Calculated properties

According to RPBE at r2SCAN's lattice, the Si<sub>Al</sub>–V<sub>La</sub> pair in rhombohedral lanthanum aluminum oxide (charge -2, C1 symmetry) has a mean Si–O distance (defect Si to 3 O neighbours) of 1.791 angstrom.